DFT results

At the r2SCAN+U level, Ni2FeSbO6 (space group R3) shows a shear elastic modulus of 93 GPa and an E-modulus of 241 GPa.
At the r²SCAN level, Ba2V5As5 (space group I4/m) shows a shear elastic modulus of 29 GPa and an E-modulus of 72 GPa.
According to r²SCAN, RbCd2MnO4(OH)4 (space group P-1) has a shear elastic modulus of 12 GPa and an E-modulus of 31 GPa.
According to r2SCAN+U, Sr2NiIrO6 (space group C2/m) has a shear elastic modulus of 41 GPa and an E-modulus of 114 GPa.